DFT-r2SCAN predicts that V7Fe17Ga4Al4 [P4/mmm] has a volume of 12 Å³ per atom.
DFT-r2SCAN gives hexagonal HoMn6Ge6 [P6/mmm] a volume of 15 Å³ per atom.
DFT-r2SCAN gives Mg7Ti9N16 [P-42m] a shear modulus of 180 GPa and a Young's modulus of 426 GPa.
DFT-r2SCAN predicts that the orthorhombic K5Te(012) surface [Pmmn] has a work function of 2.2 eV.
r2SCAN+rVV10 predicts that cubic Cs2TlAsTe3 [P213] (temperature: 300) has a lattice thermal conductivity in its best direction at 300 K by the Boltzmann equation in r2SCAN of 0.21 W/(m K), a mean lattice thermal conductivity with one isotope of each element at 300 K by the Boltzmann equation in r2SCAN of 0.21 W/(m K), a share of the heat-carrying phonons' scattering that is by four-phonon collisions at 300 K by the Boltzmann equation in r2SCAN of 12.3 %, a free path beyond which half of the heat is carried at 300 K by the Boltzmann equation in r2SCAN of 4.0 nm, a lattice thermal conductivity along a at 300 K by the Boltzmann equation in r2SCAN of 0.21 W/(m K) and a lattice thermal conductivity along b at 300 K by the Boltzmann equation in r2SCAN of 0.21 W/(m K).
Meep, on r2SCAN with the gap of HSE06 predicts that cubic LaN [F-43m] has an efficiency of a flat lens's zone at 532 nm of 80 %.
DFT-r2SCAN predicts that the rhombohedral CaLa2Si2S2(01-18) surface [R-3m] has a surface energy of 0.7 J/m².
r2SCAN+rVV10 gives the (11-20) surface of PbSn2GeTe4 [R3m] a surface energy of 0.4 J/m².